Computed values

PBEsol+D3(BJ) gives Li<sub>2</sub>HgI<sub>4</sub> in I-42m, No. 121 (P = 0.5 GPa) (remark: without LO-TO splitting) a highest optical phonon frequency at Γ of 348 cm^-1. DFT-r2SCAN gives bcc Na (biaxial ε<sub>∥</sub> = -2.25%, (111) plane) (remark: doubtful: the k-mesh, or the interpolation on it, may be too coarse) a strain energy per atom of 1.423 meV per atom. DFT-HSE06 predicts that PdAg<sub>2</sub> in P-3m1, No. 164 (remark: without LO-TO splitting) has a highest optical phonon frequency at Γ of 173 cm^-1. DFT-HSE06 gives Zr<sub>2</sub>CO in P4/mmm, No. 123 a ΔH<sub>f</sub> of -1.8 eV atom⁻¹. DFT (LDA) predicts that Na2LaBiTeS3 in Pm (-0.5% uniaxial strain along [001]) has a strain energy per atom of 0.127 meV per atom and a tension-positive uniaxial stress of -0.255 GPa. HISS+SOC gives Pt<sub>2</sub>B in P6<sub>3</sub>/mmc, No. 194 a DOS within ~0.2 eV of E<sub>F</sub> of 0.480 states/eV per atom. DFT-PBEsol gives ordered Sn<sub>0.125</sub>Ge<sub>0.125</sub>Si<sub>0.75</sub> in Pmm2, No. 25 (P = 1 GPa) a cell volume per atom of 22 Å³ per atom. DFT-r2SCAN gives Ca2Al2O5 in Ima2 a lowest Γ-point phonon frequency excluding acoustic modes (imaginary reported as negative) of 161.1 cm^-1, an orientationally averaged electronic relative permittivity ε<sub>r</sub>,∞ of 3.209 and a long-wavelength refractive index n<sub>∞</sub> averaged over polarisation directions of 1.792. DFT-HSE06 gives 1T-PdSe<sub>2</sub> (P = 10 GPa) a lowest Γ-point phonon frequency excluding acoustic modes (imaginary reported as negative) of 132.8 cm^-1. DFT-HSE06 predicts that FrGaO2 in I-42d (on the lattice of FrInO2) (remark: doubtful) has a calculated bandgap of 3.2 eV. DFT-PBEsol predicts that Na<sub>2</sub>MgZnAs<sub>2</sub> in P-4m2, No. 115 has an average electron effective mass of 0.03 m_e. evGW@r2SCAN gives La2NbAsO8 in I-4m2 a calculated lowest direct band-gap energy E<sub>dir</sub> of 7.880 eV. DFT-r2SCAN gives Heusler TiCo<sub>2</sub>Al in Fm-3m, No. 225 (uniaxial [110] strain of +1%) a ρ<sub>calc</sub> of 6.527 g/cm3, a ⟨d<sub>NN</sub>⟩ of 2.506 angstrom, a minimum first-shell distance around Co of 2.506 angstrom, a largest Co–ligand distance in the first coordination shell of 2.525 angstrom and an average lateral strain of -0.218 %. DFT-PBEsol predicts that LuVN<sub>2</sub> in P6<sub>3</sub>/mmc, No. 194 (with the lattice vectors of LuNbN<sub>2</sub>) (remark: without LO-TO splitting) has a highest optical phonon frequency at Γ of 616 cm^-1. DFT-HSE06 predicts that GaAl<sub>5</sub>SbAs<sub>5</sub> in P3m1, No. 156 (biaxial ε<sub>∥</sub> = -4.5%, (0001) plane) has a cell volume per atom of 22 Å³ per atom. DFT-PBEsol gives Lu3Ni2O6 in I4/mmm (on the lattice of La3Ni2O6) (remark: doubtful) a spin polarization ratio near the Fermi energy of -7.95 % and a maximum local spin moment of 0.133 Bohr magnetons.